DFT results

(MgₓNi₁₋ₓ)₂Si (x = 0.738) (Fm3̄m), randomly mixed alloy by DFT-r2SCAN (remark: The cell didn't keep the structure that is given, since its atoms moved up to 1.8 Å from their sites, so its values are those of a distorted form) => ΔEf -0.12 eV per atom
LiLa2IrO6 (P21/c), (011) surface, ending in half a plane of Li over O, from the bulk band edges by DFT-HSE06 => ionization energy 4.71 eV
monoclinic Zr₄Sr₃BaO₁₂(010) slab (Pm), terminated by Sr₂O₂ over 2 O, from the bulk band edges by DFT-HSE06 => ionization energy 5.06 eV
tetragonal GaInCu₂Te₄(101) slab (I4̄2m), terminated by a half-occupied layer of In over Te by r²SCAN+rVV10 => displacement of surface indium atoms away from the middle of the slab -0.69 Å
orthorhombic MoCu₂O₄ (Fddd), vacancy on the oxygen sublattice (VO) by r²SCAN with HSE06 band edges => zero-phonon line for hole capture in charge state -1 1.86 eV, lattice relaxation energy for hole capture by the -1 charge state 0.42 eV, mean phonon energy of the q → q + 1 hole-capture transition with q = -1 51 meV, ΔEb (classical, nonradiative hole capture, q = -1) 1.24 eV, photoluminescence peak energy for radiative recombination of a valence-band hole with the defect in charge state -1 1.44 eV, PL FWHM (300 K, hole capture, initial charge -1) 0.40 eV
cubic aluminium antimonide, nitrogen atom occupying an antimony lattice site (NSb) by DFT-HSE06 => (0/1-) level relative to the valence band maximum 1.37 eV, (0/1-) level's depth below the conduction band minimum 0.39 eV, (1-/2-) level relative to the valence band maximum 1.70 eV, (1-/2-) level's depth below the conduction band minimum 0.06 eV
tetragonal calcium dicarbide (I4/mmm), aluminum atom occupying a carbon lattice site (AlC), in the growth that favours it most by r²SCAN with HSE06 band edges (remark: further charges may be stable) => defect formation energy of the +3 charge state for EF at the valence band edge -5.39 eV
cubic NH₄BPO₄F(110) slab (P2₁3), terminated by 2 H (out of 3 H) over a half-occupied layer of N₂O₂, H, H (out of 3 H) and H, from the bulk band edges by DFT-r2SCAN => ionization energy 7.55 eV